formula  case  method  remark  result
hydroxylated monoclinic HfO2(-111), with 2.3 terminal OH and 2.3 bridging OH per nm²  reaction MoOCl4 → MoOCl3* + Cl*, 1.31 nm² cell  r2SCAN+rVV10  this method missed its lab check on barriers; a higher saddle may lie on the way; a lower path may exist; other bonds change too  transition-state energy (relative to the separated reactants) -2.05 eV
bare Cu(111)  reaction Ru(PhEt)(Et-chd) → Ru(Et-chd)* + PhEt* (Ru(PhEt)(Et-chd) = (1-ethyl-1,4-cyclohexadiene)(ethylbenzene)ruthenium) at a full inhibitor layer of 3-hexyne (bound by hexyne → C6H9* + ½ H2; 2.7 per nm²), less one molecule per cell,, 1.48 nm² cell  rev-vdW-DF2//r2SCAN+rVV10  not checked against measurements; from a constrained structure, not a true saddle; the inhibitors move aside, over an unknown barrier  transition-state energy (relative to the separated reactants) 0.25 eV; activation barrier (from the adsorbed state) 1.16 eV; shift of the transition-state energy by the inhibitor (inhibited less uninhibited surface, each at its best site) 0.27 eV
clean W(110) surface  reaction C8H17S* + H2O → OctSH + OH* at a full inhibitor layer of 1-octanethiol (bound by OctSH → C8H17S* + ½ H2; 6.1 per nm²), 1.48 nm² cell  rev-vdW-DF2//r2SCAN+rVV10  r2SCAN+rVV10 missed its lab check on layers' densities and losses; a higher saddle may lie on the way  transition-state energy (relative to the separated reactants) 1.17 eV
clean Ru(0001) surface  reaction CoCp2 → C10H9Co* + H* (by C-H scission; CoCp2 = bis(cyclopentadienyl)cobalt) at a full inhibitor layer of acetylacetone (enol) (bound by Hacac → C5H7O2* + ½ H2; 2.5 per nm²), 1.57 nm² cell  r2SCAN+rVV10  not checked against measurements; an unconfirmed saddle; the inhibitors move aside, over an unknown barrier  transition-state energy (relative to the separated reactants) -0.03 eV; activation barrier (from the adsorbed state) 0.86 eV; shift of the transition-state energy by the inhibitor (inhibited less uninhibited surface, each at its best site) 1.58 eV